Simulation summary

Within PBEsol, In4GaAs3Sb2 in R3m (at 3 GPa) is found to have a calculated band gap of 0.00 eV. Within HSE06+D3(BJ), ordered AlTeBr₀.₂₅Cl₀.₂₅I₀.₅ in P1 is found to have a volume of 32.8 Å³ per atom. VTa₃Nb₂C₃ in P3m1 was studied in PBEsol, where its shear modulus (Hill average) equals 115.4 GPa, its Young's modulus (Hill average) equals 299.8 GPa, its elastic constant C11 equals 464.4 GPa, its elastic constant C12 equals 154.8 GPa, its elastic constant C13 equals 131.3 GPa and its elastic constant C33 equals 480.4 GPa. CsKZnSiTe₄ in I222 was studied in r2SCAN, where its hole mass (harmonic mean over directions) equals 0.573 m_e, its highest zone-centre vibration of the computed cell equals 354.5 cm⁻¹ and its energy of mixing from Cs2ZnSiTe4 and K2ZnSiTe4 in the I-42m structure equals 9.919 meV/atom.